Simulation summary

Task: estimate the EAM (force field) result for Ag4Al3 [R3, rhombohedral].
Answer: compression modulus 108 GPa

Task: estimate the PBEsol result for Sc4AlInSi4 [P4/m].
Answer: density of states within about 0.4 eV of the Fermi energy 0.395 states/eV per atom, GH 69.21 GPa, E_Hill 169.6 GPa, maximum zone-centre phonon frequency ω_max of the modelled cell 426.8 cm^-1, ΔE_mix vs. P4/mbm Sc2AlSi2 and P4/mbm Sc2InSi2 -2.781 meV atom⁻¹ and νH 0.225

Q: What does r²SCAN+D4 give for a P atom occupying an O lattice site (site 3 of 3) in Na2O3Te [P21/c, monoclinic] (sublattice concentration 1/24)?
A: The total spin moment ms of the cell is 1 μB and the largest local magnetic moment (spin contribution) is 0.477 μB.

Q: What does PBEsol give for AlIn3Y12 [P4/mmm, tetragonal]?
A: The density of states within about 0.4 eV of the Fermi energy is 1.152 states/eV per atom.

Task: estimate the r²SCAN result for a neutral Ge antisite on the Ir site (4-fold site) in AgGe4Ir3La2 [C222, orthorhombic] (periodic cell with 30 atoms).
Answer: mean radial shift ⟨Δr⟩ of the defect's first neighbours (negative if inward) 0.164 Å and largest atomic shift in the host crystal 0.166 Å

Task: estimate the r²SCAN result for the GaLiO6Si2 clinopyroxene (001) surface [C2/c, monoclinic] (slab thickness = 5.0 Å).
Answer: valence band maximum below the vacuum level 6.54 eV

Q: What does AM05 give for the Mg2Pb3S3Se2 (11-20) surface [R-3m, rhombohedral] (slab thickness = 8.0 Å)?
A: The valence band maximum below the vacuum level is 4.93 eV.

Task: estimate the HSE03 result for the HgMg2Se5Zn2 (11-20) surface [R3m, rhombohedral] (slab thickness = 4.1 Å).
Answer: calculated energy gap 2.84 eV

Q: What does vdW-DF3-opt2 give for the (110) surface of Ru2NiCu [P4/mmm] (7.2 Å film) (remark: doubtful: it includes the strain energy of another functional's geometry)?
A: The surface energy γ is 2.78 J/m2.

Task: estimate the optB88-vdW result for Cr3Ir [Pm-3n, cubic].
Answer: density of states within about 0.4 eV of the Fermi energy 1.457 states/eV per atom

Q: What does rev-vdW-DF2 give for an As atom occupying a Se lattice site (site 2 of 4) in HfSe8Sn2Zr [P-3m1, trigonal] (sublattice concentration 1/24) (remark: doubtful: the moment doesn't fit the electron count, so bands are partly filled on this k-mesh)?
A: The total spin moment ms of the cell is 0.751 μB and the largest local magnetic moment (spin contribution) is 0.108 μB.

Q: What does r²SCAN give for Ti3MoNi2 [P4/mmm]?
A: The mean atomic volume is 14.2 Å3/atom.

Q: What does r²SCAN give for Cl substituting for S (site 3 of 3) in RbTlS5 [Cm] (1 in 20)?
A: The ΔE_sub is 0.10 eV.

Q: What does PET-MAD-S 1.6 (machine-learned potential) give for the (0001) surface of WCuAl [P3112] (8.5 Å film)?
A: The surface energy γ is 1.77 J/m2.

Q: What does PBEsol give for an As atom occupying an O lattice site in rhombohedral perovskite AlLaO3 (sublattice concentration 1/24)?
A: The ΔE_sub is 10.31 eV.

Task: estimate the HSE06 result for a Si atom occupying a Sb lattice site in CuHf5Sb3 [P63/mcm, hexagonal] (sublattice concentration 1/12).
Answer: ΔE_sub -0.12 eV